formula; symmetry; system; functional; remark; result
m-HfO2; -; vacancy–hydrogen defect pair (V_O–H_i), O site surrounded by 3 Hf atoms averaging 2.08 Å away, m_tot(q = 0) = 1 μB, m_tot(q = -1) = 0 μB, q = -1 not in its ground-state configuration; HISS + one-dimensional multiphonon theory with HSE06 coupling; "one charge is never the lowest (negative U); one vibration describes it poorly; other routes probably dominate; such values missed their lab check badly, and real capture can be far faster"; direct non-radiative multiphonon capture cross-section for electrons at 300 K, defect initially in charge state 0 5.8e-18 cm²
3C-SiC; #216; silicon-site iron, spin magnetic moments of 3 and 4 μB in charge states +1 and 0, respectively; HISS + one-dimensional multiphonon theory with HSE06 coupling; "from an extrapolated curve; such values missed their lab check badly, and real capture can be far faster"; hole capture cross section by direct multiphonon emission at 300 K for the defect in charge state 0 1.3e-15 cm²
cubic Y2O3; Ia-3; Sb on Y's site, on the Y site with 6 O neighbours at a mean 2.28 Å, net spin 1 μB at charge +1 and 0 μB at charge 0; DD-r²SCAN + one-dimensional multiphonon theory with HSE06 coupling; "one charge is never the lowest (negative U); the host also self-traps holes; depends on where the coupling is taken; such values missed their lab check badly, and real capture can be far faster"; hole capture cross section by direct multiphonon emission at 300 K for the defect in charge state 0 6.8e-23 cm²
alpha-Al2O3; -; silver interstitial, spin magnetic moments of 0 and 1 μB in charge states +1 and 0, respectively; HISS + one-dimensional multiphonon theory with HSE06 coupling; "the same atoms are lower as another defect; one charge is never the lowest (negative U); from an extrapolated curve; near or past the s-wave limit, so it only shows fast capture; such values missed their lab check badly, and real capture can be far faster"; direct non-radiative multiphonon capture cross-section for electrons at 300 K, defect initially in charge state +1 1.8e-12 cm²
GaN; -; magnesium–vacancy defect pair (Mg_Ga–V_N), spin magnetic moments of 1 and 0 μB in charge states +1 and 0, respectively; HSE06 + one-dimensional multiphonon theory; "one charge is never the lowest (negative U); such values missed their lab check badly, and real capture can be far faster"; "hole capture cross section by direct multiphonon emission at 300 K for the defect in charge state 0 4.5e-15 cm²; hole capture cross section by direct multiphonon emission at 150 K for the defect in charge state 0 7.7e-15 cm²; hole capture cross section by direct multiphonon emission at 450 K for the defect in charge state 0 3.2e-15 cm²; C_p (300 K, direct multiphonon capture, defect charge q = 0 before capture) 4.5e-08 cm³/s; E_a of the hole-capture cross-section σ_p(T) around 300 K (initial charge state q = 0) -0.02 eV"
Si; -; carbon–nitrogen defect pair (C_i–N_i), spin magnetic moments of 1 and 0 μB in charge states 0 and -1, respectively; r²SCAN + one-dimensional multiphonon theory with HSE06 coupling; "other routes probably dominate; such values missed their lab check badly, and real capture can be far faster"; direct non-radiative multiphonon capture cross-section for electrons at 300 K, defect initially in charge state 0 3.9e-15 cm²
HfZrO4; Pc; Al on Zr's site, net spin 2 μB at charge +1 and 1 μB at charge 0; DD-r²SCAN + one-dimensional multiphonon theory with HSE06 coupling; "the same atoms are lower as another defect; the host also self-traps holes; from an extrapolated curve; near or past the s-wave limit, so it only shows fast capture; such values missed their lab check badly, and real capture can be far faster"; hole capture cross section by direct multiphonon emission at 300 K for the defect in charge state 0 2.3e-14 cm²